{"compound": "InGa2AlS6", "space_group": "R3", "method": "DFT (PBEsol)", "cell volume per atom [Å³/atom]": 18.7}
{"compound": "Al2TiYO6", "space_group": "I-42m", "method": "rVV10+U", "cell volume per atom [Å³/atom]": 10.0}